{"compound": "In7AlP8", "space_group": "R3m", "method": "PET-MAD-S 1.6+D3(BJ) (machine-learned potential)", "C44 [GPa]": 27.24, "Poisson's ratio (Voigt–Reuss–Hill average)": 0.301, "hardness (Vickers, empirical estimate) [GPa]": 4.734, "speed of sound (longitudinal, polycrystalline) [km s⁻¹]": 4.932, "shear sound speed (polycrystalline) [km s⁻¹]": 2.629, "Θ_D (elastic) [K]": 300.4}
{"compound": "AgHg2GaTe4", "space_group": "I-42m", "method": "r2SCAN", "highest zone-center phonon frequency of the computed cell [cm-1]": 191.8}
{"compound": "Cs2HfCl4Br2", "space_group": "C2/m", "method": "optB88-vdW", "remark": "without LO-TO splitting", "highest-frequency Γ mode without LO–TO splitting [cm-1]": 302}
{"compound": "Sn3Ge8Si", "space_group": "P3m1", "system": "shear strain of +2.25% between the [11-20] and [0001] directions", "method": "GFN1-xTB (tight binding)", "strain energy [meV/atom]": 0.847, "shear stress τ [GPa]": 0.466}
{"compound": "TaRh2B4", "space_group": "Immm", "system": "uniaxially strained by -0.75% along [001]", "method": "r2SCAN", "cell volume per atom [Å^3/atom]": 9.4}
{"compound": "Sr2RuGa", "space_group": "R3m", "system": "under 1.5 GPa pressure", "method": "r2SCAN", "remark": "without LO-TO splitting", "highest-frequency Γ mode without LO–TO splitting [cm-1]": 257}
{"compound": "GaIn3N4", "space_group": "Pmn2_1", "method": "HSE06", "calculated band gap [eV]": 1.17}
{"compound": "Al5P2AsSb2", "space_group": "I-4m2", "method": "GAM", "remark": "without LO-TO splitting", "highest-frequency Γ mode without LO–TO splitting [cm-1]": 409}
{"compound": "RbCa2O6At", "space_group": "R-3", "method": "PBEsol", "ε(0)": 9.8}
{"compound": "guanajuatite (dibismuth triselenide)", "method": "BEEF-vdW", "ΔE_f [eV atom⁻¹]": -0.38, "experiment": "Bi2Se3 (R-3m): formation enthalpy -139.95 kJ/mol"}
{"compound": "Mg2CdZnTe4", "space_group": "Pmm2", "method": "r2SCAN", "calculated band gap [eV]": 2.03}
{"compound": "Mn2InGa2", "space_group": "Cmmm", "method": "PBEsol", "remark": "not the ground state", "ρ_calc [g/cc]": 7.942, "mean NN distance [Å]": 2.595, "lattice parameter along the a axis [Å]": 3.843, "lattice constant b [Å]": 14.36, "c lattice constant [Å]": 2.759, "mean bond length between the Ga site and its 2 nearest neighbours [Å]": 2.517}
{"compound": "MgSc2HfN4", "space_group": "P2/m", "system": "uniaxially strained by +2% along [100]", "method": "r2SCAN", "strain energy [meV/atom]": 5.436, "σ (uniaxial, tension positive) [GPa]": 7.633}
{"compound": "La2CuZn", "space_group": "R3m", "method": "vdW-DF", "cell volume per atom [Å^3/atom]": 27.5}
{"compound": "Cs2TeCl4IBr", "space_group": "I4mm", "method": "r2SCAN+D3(BJ)-ATM", "ΔE_f [eV atom⁻¹]": -1.49}
{"compound": "Ge3Sn2SeTe4", "space_group": "I4mm", "method": "PET-OMAD-S (machine-learned potential)", "cell volume per atom [Å^3/atom]": 27.3}
{"compound": "CuZn2AlS4", "space_group": "I-42m", "method": "r2SCAN+D3(BJ)", "lowest ω_opt(Γ) (< 0 if imaginary) [cm-1]": 86.51, "ε_∞ (isotropic average)": 5.732, "zero-frequency electronic refractive index (directional average)": 2.394}
{"compound": "Ti2Nb3", "space_group": "R-3m", "system": "keeping the Ti2W3 lattice", "method": "r2SCAN", "intrinsic resistivity at 300 K [micro-ohm cm]": 48.8}
{"compound": "CaCu4Sn", "space_group": "F-43m", "method": "r2SCAN", "calculated band gap [eV]": 0.00}
{"compound": "Cs2Sr2PBi", "space_group": "P4mm", "system": "+3% biaxial strain in the (100) plane, other dimensions held", "method": "r2SCAN", "calculated minimum direct band gap [eV]": 1.180}
{"compound": "CaRuRhP2", "space_group": "I-4m2", "method": "HSE03", "calculated band gap [eV]": 0.00}
{"compound": "elemental antimony", "space_group": "C2/m", "method": "HSE06+D3(BJ)", "calculated band gap [eV]": 0.00, "experiment": "Sb (amorphous): band gap 0.1 eV"}
{"compound": "Sc5AlN6", "space_group": "Pmmm", "method": "DD-RSH-CAM", "calculated band gap [eV]": 1.36}
{"compound": "HfFe5S6", "space_group": "P-31m", "method": "PET-OMat-S (machine-learned potential)", "remark": "not the ground state", "highest zone-center phonon frequency of the computed cell [cm-1]": 349.4}
{"compound": "MgZn2SeTe2", "space_group": "P3m1", "system": "uniaxially strained by +2.4% along [0001]", "method": "r2SCAN", "Tr(κ_L)/3 at 300 K [W/m-K]": 6.503, "lattice thermal conductivity perpendicular to the c axis at 300 K [W/m-K]": 6.586, "κ_ph ∥ c at 300 K [W/m-K]": 6.336, "κ_l,avg (300 K, no isotope scattering) [W/m-K]": 6.723}
{"compound": "Au3CuAg2", "space_group": "C2/m", "system": "+3% uniaxial strain along [010], other dimensions held", "method": "PET-MAD-S 1.6 (machine-learned potential)", "lowest ω_opt(Γ) (< 0 if imaginary) [cm-1]": 55.53}
{"compound": "Mg2Hg2ZnS5", "space_group": "R3m", "system": "-2.25% biaxial strain in the (11-20) plane, other dimensions held", "method": "MACE-MPA-0 (machine-learned potential)", "strain energy [meV/atom]": 9.910, "average in-plane normal stress (+ tensile, − compressive) [GPa]": -3.046}
{"compound": "Ir3PtGe4", "space_group": "P4/mmm", "method": "PET-OMAD-S (machine-learned potential)", "bulk modulus K [GPa]": 188}
{"compound": "cubic strontium titanium trioxide", "system": "shear strain of +2.25% between the [110] and [001] directions", "method": "PBEsol", "lowest ω_opt(Γ) (< 0 if imaginary) [cm-1]": -92.35, "ε_∞ (isotropic average)": 6.313, "zero-frequency electronic refractive index (directional average)": 2.513, "experiment": "unstrained SrTiO3 (Pm-3m): refractive index 2.409 (single crystal, at 589 nm); unstrained SrTiO3 (perovskite, Pm-3m): electronic permittivity 5.2"}
{"compound": "B19 MoRh", "system": "shear strain of +3% between the [100] and [001] directions", "method": "optB88-vdW", "calculated band gap [eV]": 0.00, "experiment": "unstrained MoRh (phase not stated): band gap 0 eV (a metal, no gap)"}
{"compound": "Ga4SiGe3O14", "space_group": "R-3m", "method": "r2SCAN", "hole effective mass (harmonic mean over directions) [m₀]": 1.287}
{"compound": "TiW2C2", "space_group": "Immm", "method": "HSE06", "lowest ω_opt(Γ) (< 0 if imaginary) [cm-1]": 163.8}